Simulation summary

[strained cells' stresses (r²SCAN)] MgZnSi2P4 (space group I-4): longitudinal modulus used as AMSET input = 148 GPa
[r²SCAN+rVV10] In4GeSe4 (space group Pa-3) (remark: without LO-TO splitting): top zone-centre optical mode = 238 cm-1